Computed values

r2SCAN+rVV10 gives substitutional W on the Ti site at the (101)-oriented head-to-tail 90° domain wall of tetragonal PbTiO₃ (q = +2, defect site (0.5, 0.5, 0.5) in the nonpolar parent cell, 89 Å² of wall per defect) (remark: not checked against measurements; a lower bound) a barrier for the same area of wall without the defect of 0.043 eV.
PBEsol on r2SCAN+rVV10 geometries predicts that paired Si_Hf and V_O at the 180° DW on (010) in o-HfO₂ (Pca2_1) (tetragonal mode preserved across the wall, polar layers in registry, charge state 0, defect pair at (0, 0, 0) and (0.25, -0.25, 0.25) in the nonpolar parent cell, 3-fold coordinated O site, one pair per 53 Å² of wall, wall motion with O remaining inside its cation tetrahedron) (remark: not checked against measurements) has a barrier for the same area of wall without the defect of 0.234 eV.
HSE06 on r2SCAN+rVV10 geometries gives Lu in place of Hf at the 180° domain wall on (010) in polar orthorhombic (Pca21) Hf0.5Zr0.5O2 (with the tetragonal pattern reversed and the polar layers in register, which is locally Pbca, cations ordered in planes that alternate along c, charge -1, defect at (0, 0, 0) of the non-polar parent's cell, one defect per 53 Å² of wall, wall moving with oxygen crossing the cation plane) (remark: not checked against measurements) a barrier for the same area of wall without the defect of 0.849 eV.
r2SCAN on r2SCAN+rVV10 geometries gives interstitial O at the 180° DW on (100) of polar orthorhombic Hf₀.₅Zr₀.₅O₂, space group Pca21 (tetragonal distortion reversed and polar layers not offset, cation ordering in planes alternating along c, charge -2, defect at fractional (0, 0, 0.5) of the non-polar parent cell, one defect per 51 Å² of wall, wall migrating with O moving across the cation plane) (remark: not checked against measurements) a barrier for the same area of wall without the defect of 0.105 eV.
HSE06 on r2SCAN+rVV10 geometries predicts that the Fe-for-Ti substitution complexed with V_O at a tetragonal PbTiO₃ 180° DW (wall plane (110)) (in-plane a, b clamped to SrTiO₃, q = +1, defect at fractional (0.5, 0.5, 0.5) and (0.5, 0.5, 0) of the paraelectric parent cell, one defect per 91 Å² of domain wall) (remark: not checked against measurements; may not be converged with the cell's length) has a barrier for the same area of wall without the defect of 0.432 eV.
r2SCAN on r2SCAN+rVV10 geometries predicts that substitutional magnesium at the Hf site in the 180° polarization domain wall lying on (100) in Pca2_1 HfO₂ (opposite tetragonal pattern on the two sides of the wall, polar layers matched, in the -2 charge state, at (0, 0, 0) of the non-polar parent cell, 51 Å² wall area per defect, oxygen crosses the cation plane during wall motion) (remark: not checked against measurements) has a barrier for the same area of wall without the defect of 0.090 eV.
PBEsol on r2SCAN+rVV10 geometries gives substitutional N on the O site at the (101)-oriented head-to-tail 90° domain wall of tetragonal PbTiO₃ (q = -1, defect site (0, 0.5, 0.5) in the nonpolar parent cell, 89 Å² of wall per defect) (remark: not checked against measurements; a lower bound) a barrier for the same area of wall without the defect of 0.047 eV.